NbSi2 (P6222), Ni migration by the interstitial mechanism / DFT-r2SCAN / transition-state nickel magnetic moment: 0 μB / transition-state relaxation volume: 14.2 Å³ / d_min(Ni-Si) at the TS: 2.06 Å / d_min(Ni-Nb) at the TS: 2.48 Å